Q: What does B3LYP-D4/C-PCM with 12 explicit outer waters give for aqueous [Ru(C10H13N2O8)(H2O)] (octahedral, doublet, ligand bound by 2 amine N and 3 carboxyl O, protonated at carboxyl O; ligand, in any protonation state: ethylenediaminetetraacetate)?
A: The mean bond length from Ru to the ligand's carboxyl O is 2.020 Å, the mean bond length from Ru to the ligand's amine N is 2.115 Å, the mean bond length from Ru to water is 2.135 Å, the number of hydrogen bonds donated to the outer waters is 2 and the number of hydrogen bonds accepted from the outer waters is 6.